r²SCAN gives α-sodium trioxovanadate(V) an energy required to separate the solid into free neutral atoms of 5.36 eV per atom. r²SCAN predicts that L12 LuPt₃ (space group Pm3̄m, cubic) has an energy required to separate the solid into free neutral atoms of 6.43 eV per atom. r²SCAN predicts that rutile zinc difluoride (space group P4₂/mnm, tetragonal) has an energy required to separate the solid into free neutral atoms of 3.67 eV per atom. In experiments on ZnF2 (P42/mnm), the cohesive energy is 244.8 kcal/mol (298 K, atomization enthalpy). r²SCAN predicts that CoSn-type RhPb has an energy required to separate the solid into free neutral atoms of 4.28 eV per atom. r²SCAN predicts that dimorphite (tetraarsenic trisulfide) has an energy required to separate the solid into free neutral atoms of 3.05 eV per atom. r²SCAN gives rutile ruthenium oxide an energy required to separate the solid into free neutral atoms of 5.17 eV per atom. When RuO2 (P42/mnm) is measured, the cohesive energy is 5.02 eV per atom (heats of formation). r²SCAN gives Na₂ZnGe₂S₆ (space group Cc, monoclinic) an energy required to separate the solid into free neutral atoms of 3.48 eV per atom. r²SCAN predicts that L21 Ni₂VGa has an energy required to separate the solid into free neutral atoms of 4.49 eV per atom. r²SCAN predicts that GdIr₂ (space group Fd3̄m, cubic) has an energy required to separate the solid into free neutral atoms of 6.92 eV per atom. r²SCAN gives zinc orthogermanate (space group R3̄, rhombohedral) an energy required to separate the solid into free neutral atoms of 4.34 eV per atom. r2SCAN+rVV10 predicts that monoclinic nickel diphosphide has an energy required to separate the solid into free neutral atoms of 4.42 eV per atom. r²SCAN predicts that mercury chromium selenide (space group Fd3̄m, cubic) has an energy required to separate the solid into free neutral atoms of 3.21 eV per atom.